Calculated properties

crystal  symmetry  case  theory  remark  result
monoclinic HfO2  P21/c  interstitial B, net spin 1 μB at charge -2 and 0 μB at charge -3, in a metastable form at charge -3  HISS  one charge is never the lowest (negative U); this method missed its lab check  triple acceptor level (3-/2-) above E_v 5.54 eV; triple acceptor level (3-/2-) below E_c 1.03 eV
unsupported 4-cation-layer Hf₀.₅Zr₀.₅O₂ (001) slab cleaved from the tetragonal P42/nmc phase  -  indexed on a 3.6 × 3.6 × 5.2 Å cell, Hf and Zr in alternate planes, with 2 H2O taken up on each face per 26 Å² cell  LDA on r2SCAN+rVV10 geometries  not checked against measurements  parent-crystal ΔE vs. bulk monoclinic (P21/c) 84.5 meV per cation